DFT results

Within HSE06@PBE, Sn$_{2}$GeZnO$_{4}$ [Pm] is found to have a computed band gap of 0.82 eV. Within PBEsol, a neutral B-on-Ga antisite in GaBP$_{2}$ [P3m1] (36-atom supercell, elemental reference states) is found to have a formation energy of -0.38 eV. CdHgMgTe$_{3}$ [Imm2] was studied in PBE0@PBE, where its computed band gap equals 1.91 eV. As measured, ZnO (wurtzite, P63mc) has an electron affinity of 4.35 eV. Within PBE+D4, the (110) surface of ZnO [F-43m] (9.8 Å film) is found to have an electron affinity of 4.86 eV. Within r2SCAN, the (001) surface of KSbS$_{2}$ [C2/c] (slab thickness = 11.7 Å) is found to have an electron affinity of 3.23 eV. Within PBE, GaAl$_{4}$As$_{4}$Sb [R3m] is found to have a lowest optical phonon at the zone centre (negative if imaginary) of 42.21 cm⁻¹. Within PET-OMAD-S (machine-learned potential), As-site Si in Ni$_{2}$Zn$_{2}$SbAs [P4mm] (1 out of 4) is found to have a substitution energy of 0.01 eV. Within LDA, a neutral vacancy on the Se sublattice (site 6 of 6) in WZr$_{3}$S$_{2}$Se$_{6}$ [P3m1] (36-atom supercell, elemental reference states) (remark: doubtful: it includes the strain energy of another functional's geometry) is found to have a formation energy of 2.41 eV. The (100) surface of Si$_{2}$CN$_{4}$ [Aea2] (slab thickness = 5.5 Å) was studied in PET-OMAD-S (machine-learned potential), where its surface energy equals 1.30 J/m². Experimentally, Ta2O5 (phase not stated) has an electron affinity of 3.3 eV. Within PBE, the (010) surface of Ta$_{2}$O$_{5}$ [Cmmm] (slab thickness = 13.0 Å) is found to have an electron affinity of 4.54 eV. The (11-20) surface of AlBP$_{2}$ [P3m1] (slab thickness = 10.5 Å) was studied in HSE06@PBE, where its electron affinity equals 3.78 eV. Measurements on bulk ZrO2 (phase not stated) find a band gap of 5.8 eV. The (100) surface of ferroelectric orthorhombic ZrO$_{2}$ (slab thickness = 5.3 Å) was studied in AM05, where its computed band gap equals 3.70 eV. Within LDA, Ge2InSbTe5 [P3m1] is found to have a density of states within about 0.4 eV of the Fermi level of 0.328 states/eV per atom. The (100) surface of Ga3As2P [I-4m2] (4.0 Å film) was studied in PBE0@PBE, where its electron affinity equals 2.97 eV. Within revTPSS, the (100) surface of PbGeSSe [Pmn21] (10.2 Å film) (remark: doubtful: it includes the strain energy of another functional's geometry) is found to have a surface energy of 0.34 J/m². Within PBE, LaLuO$_{3}$ [P2$_{1}$/m] is found to have a volume of 14.8 Å³ per atom. MgZnTe$_{2}$ [P-4m2] was studied in WC (remark: doubtful: it includes the strain energy of another functional's geometry), where its energy of mixing from ZnTe and MgTe in the F-43m structure equals 19.91 meV/atom. Within MACE-MPA-0 (machine-learned potential), neutral O in an interstitial position in beta-Mg$_{2}$Si (24-atom supercell, Si-rich conditions) is found to have a formation energy of -3.67 eV. Within r2SCAN, TiP-type HfP is found to have a density of states within about 0.2 eV of the Fermi level of 0.255 states/eV per atom. Within r2SCAN, the (110) surface of IrCoAl$_{2}$ [Fm-3m] (slab thickness = 4.1 Å) is found to have a surface energy of 2.41 J/m². Within PBE, the (11-20) surface of AuCuI$_{2}$ [P3m1] (slab thickness = 8.9 Å) is found to have an ionization energy of 5.25 eV. The (111) surface of L12 HfAl3 [Pm-3m] (16.4 Å film) was studied in PBEsol, where its work function equals 4.43 eV. NiAl$_{2}$ [Immm] was studied in PBE, where its formation energy equals -0.38 eV per atom. Mo$_{3}$CrN$_{4}$ [P-6m2] was studied in PBEsol, where its formation energy equals -0.59 eV per atom. Within PBE+D3, a neutral Si-on-Ge antisite in Zn$_{2}$SiGeAs$_{4}$ [I-4] (40-atom supercell, elemental reference states) (remark: doubtful: it includes the strain energy of another functional's geometry) is found to have a formation energy of -0.10 eV. Within r2SCAN, Ni-site Pt (9-fold site) in Ni$_{2}$Al$_{5}$ [P6$_{3}$/mmc] (1 out of 8) is found to have a density of states within about 0.4 eV of the Fermi level of 0.316 states/eV per atom. Within PBEsol, the (110) surface of chalcopyrite AgGaS2 [I-42d] (4.0 Å film) is found to have a mean distance to the nearest neighbour of 2.264 Å, a distance between the film's outermost nuclei of 3.078 Å and a shortest distance between two atoms of 2.205 Å. Within PBE, the (010) surface of Nb$_{2}$AsP [Imm2] (slab thickness = 5.1 Å) (remark: doubtful: it includes the strain energy of another functional's geometry) is found to have a surface energy of 2.55 J/m². Experimentally, bulk Na3Sb (α, P63/mmc) has a band gap of 1.1 eV. The (0001) surface of Na3As-type Na$_{3}$Sb (slab thickness = 18.9 Å) was studied in LDA, where its computed band gap equals 0.46 eV. Within MACE-MPA-0+D3(BJ) (machine-learned potential), a neutral Ti vacancy (next to 6 S) in Ti2Sn2S7Se [P3m1] (36-atom cell, from the pure elements) is found to have a formation energy of 5.06 eV. Bi$_{3}$Se$_{4}$ [R-3m] was studied in vdW-DF-cx (remark: doubtful), where its density of states within about 0.4 eV of the Fermi level equals 0.351 states/eV per atom. A (001)-oriented film of YS (~11 Å thick) was studied in r2SCAN, where its work function equals 2.23 eV.